Calculations on H_i in a-In-W-Zn-O (In:W:Zn = 3:1:2) (N = 155 atoms, sample 4) with r²SCAN (remark: a learned potential made the glass; not checked against measurements) yield a ⟨E⟩ over all O sites minus E of the most stable configuration found, charge state +1 of 1.12 eV and a std. dev. of E over all O sites, charge state +1 of 0.39 eV.
Calculations on H_i in a-In-Hf-Zn-O (In:Hf:Zn = 3:1:2) (N = 145 atoms, sample 2) with r²SCAN (remark: a learned potential made the glass; not checked against measurements) yield a ⟨E⟩ over all O sites minus E of the most stable configuration found, charge state +1 of 0.76 eV and a std. dev. of E over all O sites, charge state +1 of 0.36 eV.